According to PBEsol, an isolated Mg adatom at the B-type step (triangular microfacet) on Pd(111) (remark: the program warned about an electronic state) has a step-foot site energy referenced to the terrace of -0.709 eV.

At the PBEsol level, an isolated In adatom at the B-type step (triangular microfacet) on Rh(111) shows a step-foot site energy referenced to the terrace of -0.763 eV.

At the RPBE level, a single Cr adatom at an A step (with a square microfacet) of Ir(111) shows a step-foot site energy referenced to the terrace of -1.072 eV.

At the PBEsol level, an isolated Al adatom at an Cu-alloyed B-type step edge on Al(111) (Cu in alternate edge sites) (remark: the added element's arrangement is assumed) shows a step-foot site energy referenced to the terrace of -0.726 eV.